Calculated properties

Sn₃GeO₈(011) surface (Immm, orthorhombic), 2 O termination above 2 Sn, from the bulk band edges | hybrid DFT (HSE06) | electron affinity: 6.44 eV
Mg2Mn(PO4)2 (P21/c), (13-1) surface, ending in O over O, O and O, from the bulk band edges | hybrid DFT (HSE06) | electron affinity: 2.02 eV
LaInIrO₆(10-10) surface (P-31c, trigonal), In (out of InIrO₂) termination above 2 O, IrO₂ (out of InIrO₂), 2 O, 2 La, 2 O and InIrO₂, from the bulk band edges | DFT (r2SCAN) | electron affinity: 4.82 eV
MgNb2O6 (Pbcn), (110) surface, ending in O over O and MgNb, from the bulk band edges | hybrid DFT (HSE06) | electron affinity: 3.01 eV